formula & symmetry & system & functional & remark & result \\
\hline
HfZr2TiN4 & Pmmm & - & GAM & - & near-Fermi-level density of states (DOS, window half-width ≈ 0.2 eV) 0.383 states/eV per atom \\
MgCdZnO3 & P3m1 & - & LDA+U & - & conduction-band effective mass 0.18 mₑ \\
YPdAg4 & F-43m & on the lattice of CaPdAg4 & DFT (PBEsol) & - & λe-ph 0.581; electron mean free path at 300 K 5.511 nm \\
1T-HfSe2 & P-3m1 & -2.4% uniaxial strain along [11-20], other dimensions held & PET-OMAD-S+D3(BJ) (machine-learned potential) & - & frequency of the lowest Γ-point optical mode (negative values denote imaginary frequencies) 109.0 1/cm \\
ScCuSe2 & No. 12 & - & SCAN0 & - & calculated electronic band gap 2.42 eV \\
hexagonal InFeO3 & No. 194 & at 3 gigapascals & WC & not the ground state & net magnetization 0.91 μB/atom \\
CdSbP & No. 5 & uniaxially strained by +0.5% along [100] & LMBJ & - & calculated smallest direct gap 1.397 eV \\
Al2Ga2SbAs3 & No. 25 & +1.5% (001) biaxial strain & DFT (PBEsol) & - & E_strained − E_unstrained 3.349 meV/atom; ⟨σ∥⟩ (tension positive) 1.452 GPa \\
Al2B4AsP5 & No. 8 & - & DFT (PBEsol) & doubtful: it relaxed to a cell whose proportions differ from the given one's by over 8% & E_mix (ref. AlB2As3 and AlB2P3, both P3m1) 0.697 meV/atom \\
Na6OS2 & No. 164 & - & DSH & - & calculated smallest direct gap 4.273 eV \\
Sn6PbSi3 & No. 160 & - & PET-OMAD-S (machine-learned potential) & - & bulk elastic modulus 45 GPa \\
YPtAg & Cmcm & - & DFT (PBEsol) & - & frequency of the lowest Γ-point optical mode (negative values denote imaginary frequencies) 71.12 1/cm; λe-ph 0.213; electron mean free path at 300 K 13.20 nm \\